According to PBEsol, Zn₃S₂Se in P3m1, No. 156 (+2.4% biaxial strain in the (0001) plane) has a strain energy per atom of 10.10 meV atom⁻¹ and an average in-plane stress (tensile positive) of 3.347 GPa. According to PBE, Pb2SSe in R-3m (+2.4% biaxial strain in the (10-10) plane, other dimensions held) has a strain energy per atom of 11.59 meV atom⁻¹ and an average in-plane stress (tensile positive) of 2.539 GPa. According to PBEsol, hcp cadmium (-3% biaxial strain in the (0001) plane) has a unit cell dimension a of 2.838 Å, a ⟨dNN⟩ of 2.838 Å and a minimum first-shell distance around Cd of 2.838 Å. Experiment gives unstrained Cd (hexagonal, P63/mmc) a = 2.96, c = 5.63 Å. At the r2SCAN level, a freestanding sheet of GaInSSe shows an electron affinity of 4.12 eV. At the PBE level, HfNbC2 in Fd-3m shows a ΔHf of -0.84 eV atom⁻¹. At the TPSS level, half-Heusler BiPtDy shows a D(E) averaged from about 0.2 eV below to about 0.2 eV above EF of 2.554 states/eV per atom, an average band velocity magnitude at EF of 0.523 10⁵ m/s, a spin polarisation near the Fermi level of -93.34 % and a largest on-site spin moment of 4.586 Bohr magnetons. According to LDA, CuAu₂Co in C2/m, No. 12 has a magnetization M of 0.41 μB/atom. At the PET-OMat-S (machine-learned potential) level, LaNi2Ge2 in I4/mmm (-1% uniaxial strain along [001]) shows a lowest zone-center optical phonon frequency (negative if imaginary) of 47.80 cm-1. At the PBE level, GaInNAs in P3m1, No. 156 shows a unit cell dimension a of 3.712 Å, a c lattice constant of 6.619 Å, a D_calc of 5.749 g cm⁻³ and a ⟨dNN⟩ of 2.278 Å. At the LDA level, Ti3Al in Fm-3m shows a lowest zone-center optical phonon frequency (negative if imaginary) of 171.3 cm-1. At the LDA level, ordered Mg₀.₇₅Zn₀.₂₅F₂ in Pmmm, No. 47 shows a bulk modulus K of 112 GPa. According to PBE+D3(BJ), cubic CsO₄Cl in F4̄3m, No. 216 (-0.5% uniaxial strain along [110]) (remark: doubtful) has a directional harmonic mean hole mass ⟨1/mh*⟩⁻¹ of 4.195 mₑ. According to PBE, PbGe in F4̄3m, No. 216 has a unit cell dimension a of 6.451 Å, a D_calc of 6.922 g cm⁻³ and a ⟨dNN⟩ of 2.793 Å. At the SevenNet-l3i5 (machine-learned potential) level, CrTiO₃ in R32, No. 155 (+2% biaxial strain in the (0001) plane) shows a strain energy per atom of 6.364 meV atom⁻¹ and an average in-plane stress (tensile positive) of 4.723 GPa. According to PBE, GeOSe in P2₁3, No. 198 (remark: doubtful) has a D(E) averaged from about 0.4 eV below to about 0.4 eV above EF of 0.147 states/eV per atom. At the PBE level, aluminum phosphide (AlP) in R3̄m, No. 166 (on the lattice of GaP) shows an arithmetic mean of the Voigt and Reuss shear moduli of 43.28 GPa, an E_Hill of 110.2 GPa, a C11 of 142.8 GPa, a C12 of 49.59 GPa and a C13 of 40.77 GPa.